DFT results

Li2Sr2AsP (Pmc21) was studied in WC, where its formation energy equals -1.03 eV per atom. MgCu2In (P63/mmc) was studied in mBEEF (remark: doubtful: it includes the strain energy of another functional's geometry), where its formation energy equals -0.17 eV per atom. Within PBEsol, Ba3SrO8 (Fmmm) is found to have a formation energy of -1.97 eV per atom. Sn2PtS6 (R-3) was studied in PET-OMat-S+D3(BJ) (machine-learned potential) (remark: doubtful: it relaxed to a cell whose proportions differ from the given one's by over 8%), where its formation energy equals -0.55 eV per atom.